Computed values

At the r2SCAN level, Zn₂OF₂ (Ibam) shows an electron DOS effective mass of 0.35 m₀, a N_C (300 K) of 5.3e+18 cm⁻³, a hole effective mass m_p* of 1.2 m₀, a density of states effective mass of holes of 4.4 m₀, a N_V (300 K) of 2.3e+20 cm⁻³ and a splitting of the top two valence bands of 0.78 eV.
At the r2SCAN+rVV10 level, K₃PuSb₂Te₆ (C2/m) shows an electron DOS effective mass of 10 m₀, a N_C (300 K) of 7.9e+20 cm⁻³, an E(next same-spin CB) − E(lowest CB) of 0.00 eV, a hole effective mass m_p* of 19 m₀, a density of states effective mass of holes of 13 m₀ and a N_V (300 K) of 1.2e+21 cm⁻³.
At the r2SCAN+rVV10 level, potassium hexachlorotantalate(IV) (Fm3̄m) shows an electron DOS effective mass of 1.8 m₀, a N_C (300 K) of 6.2e+19 cm⁻³, an E(next same-spin CB) − E(lowest CB) of 0.00 eV, an energy separation to the opposite-spin conduction band minimum of 0.41 eV, a hole effective mass m_p* of 3.7 m₀ and a density of states effective mass of holes of 6.4 m₀.
At the r2SCAN level, BiPaMoO₆ (P3̄1c) shows an electron DOS effective mass of 10 m₀, a N_C (300 K) of 7.9e+20 cm⁻³, an E(next same-spin CB) − E(lowest CB) of 0.59 eV, a hole effective mass m_p* of 15 m₀, a density of states effective mass of holes of 11 m₀ and a N_V (300 K) of 8.7e+20 cm⁻³.
According to r2SCAN+U, VAs₃O₉ (Cc) has an electron DOS effective mass of 14 m₀, a N_C (300 K) of 1.4e+21 cm⁻³, an E(next same-spin CB) − E(lowest CB) of 0.22 eV, a hole effective mass m_p* of 29 m₀, a density of states effective mass of holes of 13 m₀ and a N_V (300 K) of 1.2e+21 cm⁻³.
At the r2SCAN+U level, chromium phosphate (Pnma) shows an electron DOS effective mass of 6.8 m₀, a N_C (300 K) of 4.5e+20 cm⁻³, an E(next same-spin CB) − E(lowest CB) of 0.00 eV, an energy separation to the opposite-spin conduction band minimum of 1.23 eV, a hole effective mass m_p* of 3.4 m₀ and a density of states effective mass of holes of 4.7 m₀.
At the r2SCAN+rVV10 level, RbTlS (P3m1) shows an electron DOS effective mass of 0.30 m₀, a N_C (300 K) of 4.2e+18 cm⁻³, an energy separation to the next conduction band of 2.88 eV, a hole effective mass m_p* of 1.3 m₀, a density of states effective mass of holes of 3.7 m₀ and a N_V (300 K) of 1.8e+20 cm⁻³.
According to r2SCAN+U+rVV10, KMnICl₂ (P2₁/m) has an electron DOS effective mass of 6.0 m₀, a N_C (300 K) of 3.7e+20 cm⁻³, an E(next same-spin CB) − E(lowest CB) of 0.01 eV, a hole effective mass m_p* of 5.1 m₀, a density of states effective mass of holes of 4.7 m₀ and a N_V (300 K) of 2.5e+20 cm⁻³.
At the r2SCAN level, Rb-microcline (RbAlSi₃O₈) shows an electron DOS effective mass of 0.49 m₀, a N_C (300 K) of 8.7e+18 cm⁻³, an energy separation to the next conduction band of 2.40 eV, a hole effective mass m_p* of 8.0 m₀, a density of states effective mass of holes of 9.5 m₀ and a N_V (300 K) of 7.3e+20 cm⁻³.
According to r2SCAN, Sr₂Cu₂SeSF₂ (P4mm) has an electron DOS effective mass of 0.34 m₀, a N_C (300 K) of 4.9e+18 cm⁻³, an energy separation to the next conduction band of 0.55 eV, a hole effective mass m_p* of 1.2 m₀, a density of states effective mass of holes of 4.3 m₀ and a N_V (300 K) of 2.2e+20 cm⁻³.
At the r2SCAN+rVV10 level, C24H42As2Cl2Pd (P-1) shows an electron DOS effective mass of 7.7 m₀, a N_C (300 K) of 5.4e+20 cm⁻³, an energy separation to the next conduction band of 1.48 eV, a density of states effective mass of holes of 13 m₀, a N_V (300 K) of 1.2e+21 cm⁻³ and a splitting of the top two valence bands of 0.08 eV.
According to r2SCAN, Rb₅LaMo₄O₁₆ (P2/m) has an electron DOS effective mass of 7.5 m₀, a N_C (300 K) of 5.2e+20 cm⁻³, an energy separation to the next conduction band of 0.00 eV, a hole effective mass m_p* of 12 m₀, a density of states effective mass of holes of 8.7 m₀ and a N_V (300 K) of 6.5e+20 cm⁻³.
At the r2SCAN+rVV10 level, CuSiF₆·4H₂O (P2₁/c) shows an electron DOS effective mass of 26 m₀, a N_C (300 K) of 3.4e+21 cm⁻³, an E(next same-spin CB) − E(lowest CB) of 0.00 eV, an energy separation to the opposite-spin conduction band minimum of 3.24 eV, a density of states effective mass of holes of 23 m₀ and a N_V (300 K) of 2.7e+21 cm⁻³.
At the r2SCAN level, AgAsS2O8 (R-3) shows an electron DOS effective mass of 0.79 m₀, a N_C (300 K) of 1.7e+19 cm⁻³, an energy separation to the next conduction band of 0.53 eV, a hole effective mass m_p* of 2.9 m₀, a density of states effective mass of holes of 9.5 m₀ and a N_V (300 K) of 7.4e+20 cm⁻³.
According to r2SCAN, La₂ZrS₅ (Pnma) has an electron DOS effective mass of 0.84 m₀, a N_C (300 K) of 1.9e+19 cm⁻³, an energy separation to the next conduction band of 0.30 eV, a hole effective mass m_p* of 0.62 m₀, a density of states effective mass of holes of 0.62 m₀ and a N_V (300 K) of 1.2e+19 cm⁻³.
At the r2SCAN level, cesium osmiamate (Pnma) shows an electron DOS effective mass of 4.8 m₀, a N_C (300 K) of 2.6e+20 cm⁻³, an energy separation to the next conduction band of 0.00 eV, a hole effective mass m_p* of 6.1 m₀, a density of states effective mass of holes of 5.5 m₀ and a N_V (300 K) of 3.2e+20 cm⁻³.
At the r2SCAN+rVV10 level, K2AgLaBr6 (P21/c) shows an electron DOS effective mass of 25 m₀, a N_C (300 K) of 3.2e+21 cm⁻³, an energy separation to the next conduction band of 0.00 eV, a hole effective mass m_p* of 2.9 m₀, a density of states effective mass of holes of 7.8 m₀ and a N_V (300 K) of 5.4e+20 cm⁻³.
According to r2SCAN+rVV10, Cs₂MgSe₂ (Ibam) has an electron DOS effective mass of 0.28 m₀, a N_C (300 K) of 3.6e+18 cm⁻³, an energy separation to the next conduction band of 1.07 eV, a hole effective mass m_p* of 1.6 m₀, a density of states effective mass of holes of 1.5 m₀ and a N_V (300 K) of 4.7e+19 cm⁻³.
According to r2SCAN+rVV10, rhombohedral bismuth triiodide (R3̄) has an electron DOS effective mass of 1.7 m₀, a N_C (300 K) of 5.7e+19 cm⁻³, an energy separation to the next conduction band of 0.08 eV, a hole effective mass m_p* of 1.9 m₀, a density of states effective mass of holes of 6.4 m₀ and a N_V (300 K) of 4.1e+20 cm⁻³.
According to r2SCAN+U, PbCo₂F₈ (I4̄2m) has an electron DOS effective mass of 7.9 m₀, a N_C (300 K) of 5.6e+20 cm⁻³, an E(next same-spin CB) − E(lowest CB) of 0.17 eV, a hole effective mass m_p* of 2.1 m₀, a density of states effective mass of holes of 5.4 m₀ and a N_V (300 K) of 3.2e+20 cm⁻³.
At the r2SCAN+rVV10 level, CsSr₂YBr₈ (P2/m) shows an electron DOS effective mass of 14 m₀, a N_C (300 K) of 1.3e+21 cm⁻³, an energy separation to the next conduction band of 0.00 eV, a hole effective mass m_p* of 1.8 m₀, a density of states effective mass of holes of 3.6 m₀ and a N_V (300 K) of 1.7e+20 cm⁻³.
According to r2SCAN, Rb2Ga2O(PO4)2 (P-1) has an electron DOS effective mass of 0.51 m₀, a N_C (300 K) of 9.3e+18 cm⁻³, an energy separation to the next conduction band of 2.75 eV, a hole effective mass m_p* of 9.4 m₀, a density of states effective mass of holes of 13 m₀ and a N_V (300 K) of 1.1e+21 cm⁻³.
At the r2SCAN+rVV10 level, Tl₂CuHgI₆ (C2/m) shows an electron DOS effective mass of 3.7 m₀, a N_C (300 K) of 1.8e+20 cm⁻³, an E(next same-spin CB) − E(lowest CB) of 1.17 eV, a hole effective mass m_p* of 1.9 m₀, a density of states effective mass of holes of 2.8 m₀ and a N_V (300 K) of 1.2e+20 cm⁻³.
According to r2SCAN, KCrHfS₄ (P2/m) has an electron DOS effective mass of 2.5 m₀, a N_C (300 K) of 9.9e+19 cm⁻³, an E(next same-spin CB) − E(lowest CB) of 0.04 eV, a hole effective mass m_p* of 0.84 m₀, a density of states effective mass of holes of 1.9 m₀ and a N_V (300 K) of 6.6e+19 cm⁻³.
At the r2SCAN level, La3Al5S12 (Ia-3d) shows an electron DOS effective mass of 0.60 m₀, a N_C (300 K) of 1.2e+19 cm⁻³, an energy separation to the next conduction band of 0.13 eV, a hole effective mass m_p* of 1.5 m₀, a density of states effective mass of holes of 2.6 m₀ and a N_V (300 K) of 1.1e+20 cm⁻³.
At the r2SCAN level, Rb₃IrH₆ (Fm3̄m) shows an electron DOS effective mass of 1.3 m₀, a N_C (300 K) of 3.7e+19 cm⁻³, an energy separation to the next conduction band of 0.75 eV and a splitting of the top two valence bands of 0.00 eV.
According to r2SCAN, weberite-type Nd₃NbO₇ (Pnma) has an electron DOS effective mass of 7.7 m₀, a N_C (300 K) of 5.4e+20 cm⁻³, an energy separation to the next conduction band of 0.00 eV, a hole effective mass m_p* of 2.5 m₀, a density of states effective mass of holes of 3.1 m₀ and a N_V (300 K) of 1.4e+20 cm⁻³.
At the r2SCAN level, Na₂BeSe₂ (Ibam) shows an electron DOS effective mass of 0.25 m₀, a N_C (300 K) of 3.2e+18 cm⁻³, an energy separation to the next conduction band of 0.41 eV, a hole effective mass m_p* of 2.3 m₀, a density of states effective mass of holes of 5.1 m₀ and a N_V (300 K) of 2.9e+20 cm⁻³.
At the r2SCAN level, Y₃(BO₃)S₃ (P1̄) shows an electron DOS effective mass of 1.1 m₀, a N_C (300 K) of 3e+19 cm⁻³, an energy separation to the next conduction band of 0.47 eV, a hole effective mass m_p* of 1.1 m₀, a density of states effective mass of holes of 1.2 m₀ and a N_V (300 K) of 3.4e+19 cm⁻³.
At the r2SCAN+rVV10 level, Ba₄Si₃Br₂ (P2₁/c) shows an electron DOS effective mass of 6.6 m₀, a N_C (300 K) of 4.3e+20 cm⁻³, an energy separation to the next conduction band of 0.00 eV, a hole effective mass m_p* of 1.3 m₀, a density of states effective mass of holes of 2.4 m₀ and a N_V (300 K) of 9.3e+19 cm⁻³.
According to r2SCAN, CeCuInS3 (Cmcm) has an electron DOS effective mass of 18 m₀, a N_C (300 K) of 2e+21 cm⁻³, an energy separation to the next conduction band of 0.00 eV, a hole effective mass m_p* of 0.93 m₀, a density of states effective mass of holes of 0.96 m₀ and a N_V (300 K) of 2.3e+19 cm⁻³.
At the r2SCAN+U+rVV10 level, Na2Mn3Br6Cl2 (R-3m) shows an electron DOS effective mass of 5.4 m₀, a N_C (300 K) of 3.2e+20 cm⁻³, an E(next same-spin CB) − E(lowest CB) of 0.00 eV, a hole effective mass m_p* of 2.3 m₀, a density of states effective mass of holes of 2.7 m₀ and a N_V (300 K) of 1.1e+20 cm⁻³.